Simulation summary

TiNbSi4 (C2/m); r2SCAN meta-GGA; minimum first-shell distance around Ti 2.587 Å; longest Ti–neighbour distance in the first coordination sphere 2.844 Å